First-principles data

hydrogen interstitial defect in a-In-Zn-O, In/Zn = 1/1 by DFT-r2SCAN (remark: a learned potential made the glass; probably too shallow; leaves out levels buried in the valence band; some of its traps are shallow in r2SCAN, and may ionise in a larger cell) -> SD over sites of the filled KS level of H, q = -1 0.18 eV
H interstitial in amorphous In-Ga-Zn-O (In:Ga:Zn = 2:1:3) by HSE06 (relaxed in HSE06) (remark: a learned potential made the glass; probably too shallow; leaves out levels buried in the valence band) -> SD over sites of the filled KS level of H, q = -1 0.19 eV
interstitial H in loosely packed, low-density amorphous InGaZnO4 (5.24 g/cm³) by DFT-HSE06 (remark: a learned potential made the glass; probably too shallow; leaves out levels buried in the valence band) -> SD over sites of the filled KS level of H, q = -1 0.22 eV
interstitial H in amorphous In-Ga oxide (In:Ga = 2:1) by HSE06 (relaxed in HSE06) (remark: a learned potential made the glass; probably too shallow; leaves out levels buried in the valence band) -> SD over sites of the filled KS level of H, q = -1 0.16 eV
hydrogen interstitial defect in a-In-Zn-O, In/Zn = 1/2 by DFT-HSE06 (remark: a learned potential made the glass; probably too shallow; leaves out levels buried in the valence band; some of its traps are shallow in r2SCAN, and may ionise in a larger cell) -> SD over sites of the filled KS level of H, q = -1 0.26 eV
H interstitial in amorphous In-Ga-Zn-O (In:Ga:Zn = 1:1:4) by HSE06 (relaxed in HSE06) (remark: a learned potential made the glass; probably too shallow; leaves out levels buried in the valence band) -> SD over sites of the filled KS level of H, q = -1 0.20 eV
interstitial H in amorphous In-Ga-Zn oxide (In:Ga:Zn = 2:2:1) by DD-PBE0 (remark: a learned potential made the glass; leaves out levels buried in the valence band) -> SD over sites of the filled KS level of H, q = -1 0.31 eV
H interstitial in amorphous In-Ga-Zn-O (In:Ga:Zn = 10:1:1) by DFT-HSE06 (remark: a learned potential made the glass; probably too shallow; leaves out levels buried in the valence band) -> SD over sites of the filled KS level of H, q = -1 0.17 eV
interstitial H in amorphous Ga-Zn oxide (Ga:Zn = 1:2) by DD-PBE0 (remark: a learned potential made the glass; leaves out levels buried in the valence band) -> SD over sites of the filled KS level of H, q = -1 0.27 eV
hydrogen interstitial defect in a-Ga-Zn-O, Ga/Zn = 1/5 by DFT-HSE06 (remark: a learned potential made the glass; probably too shallow; leaves out levels buried in the valence band) -> SD over sites of the filled KS level of H, q = -1 0.22 eV
H interstitial in amorphous In-Ga-Zn-O (In:Ga:Zn = 1:2:1) by DFT-r2SCAN (remark: a learned potential made the glass; probably too shallow; leaves out levels buried in the valence band) -> SD over sites of the filled KS level of H, q = -1 0.15 eV
H interstitial in amorphous In-Ga-Zn-O (In:Ga:Zn = 1:4:1) by HISS (remark: a learned potential made the glass; leaves out levels buried in the valence band) -> SD over sites of the filled KS level of H, q = -1 0.29 eV
interstitial H in amorphous Ga-Zn oxide (Ga:Zn = 1:1) by DD-PBE0 (remark: a learned potential made the glass; leaves out levels buried in the valence band) -> SD over sites of the filled KS level of H, q = -1 0.25 eV
H interstitial in amorphous In-Ga-Zn-O (In:Ga:Zn = 1:1:2) by DFT-HSE06 (remark: a learned potential made the glass; probably too shallow; leaves out levels buried in the valence band) -> SD over sites of the filled KS level of H, q = -1 0.22 eV
hydrogen interstitial defect in a-In-Zn-O, In/Zn = 2/1 by HSE06 (relaxed in HSE06) (remark: a learned potential made the glass; probably too shallow; leaves out levels buried in the valence band; some of its traps are shallow in r2SCAN, and may ionise in a larger cell) -> SD over sites of the filled KS level of H, q = -1 0.22 eV